DFT results

Within GGA-PBEsol, YPdNiIn (F-43m, cubic) is found to have a formation energy of -0.59 eV per atom.

Within r²SCAN, IrAl<sub>3</sub> (P4<sub>2</sub>/mnm, tetragonal) is found to have a lattice constant a of 6.562 Å and a lattice constant c of 6.365 Å.

Mg<sub>6</sub>ZnAl (P-6m2, hexagonal) was studied in HSE03, where its density of states within about 0.4 eV of the Fermi level equals 0.338 states/eV per atom.

Within LDA, a substitutional Si impurity at the N site (site 2 of 4) in AlB<sub>2</sub>N<sub>2</sub>P (P3m1, trigonal) (25% Si substitution) is found to have a density of states within about 0.4 eV of the Fermi level of 0.123 states/eV per atom.

Within PET-MAD-S 1.6 (machine-learned potential), a neutral interstitial He atom in Ba<sub>5</sub>Ca (P4/mmm, tetragonal) (supercell size: 24 atoms, chemical potential limit: Ca-rich) is found to have a formation energy of 0.77 eV.

the LaScPd<sub>2</sub>(110) surface (P4/mmm, tetragonal) (9.5-Å-thick slab) was studied in GGA-PBEsol, where its work function equals 3.02 eV.

Li substituting for Au (next to 8 Au, 3 In and 1 Pd) in PdAu3In2 (C2/m) (1 in 18) was studied in r²SCAN (remark: doubtful: the k-mesh, or the interpolation on it, may be too coarse), where its lattice constant a equals 13.06 Å, its lattice constant b equals 3.911 Å, its lattice constant c equals 9.677 Å and its mean distance from the doped site to its 12 nearest neighbours equals 2.944 Å.

Within rev-vdW-DF2, In<sub>4</sub>GaAlSb<sub>6</sub> (C2, monoclinic) (remark: doubtful: it includes the strain energy of another functional's geometry) is found to have a formation energy of 0.04 eV per atom.

Within LDA, Rh<sub>3</sub>Pd (I4/mmm, tetragonal) is found to have a theoretical band gap of 0.00 eV.

Within GAM, a neutral Hf vacancy in CaHfCu4Al2 (P-6m2) (32-atom cell) is found to have a density of states within about 0.4 eV of the Fermi level of 0.451 states/eV per atom.

A neutral missing In atom (site 2 of 6) in In<sub>6</sub>NP<sub>2</sub>As<sub>3</sub> (P1, triclinic) (vs. pure elements, 24 atoms/cell) was studied in GGA-PBEsol, where its formation energy equals 3.37 eV.

Within GGA-PBEsol, a substitutional In impurity at the Sn site (site 1 of 3) in TiFe<sub>6</sub>Sn<sub>6</sub> (P6/mmm, hexagonal) (1 out of 18) (remark: not the ground state) is found to have a density of states within about 0.4 eV of the Fermi level of 0.863 states/eV per atom, a spin polarisation near the Fermi level of -19.54 %, a net spin moment of the cell of 38.69 μB and a largest spin moment on one atom of 2.146 μB.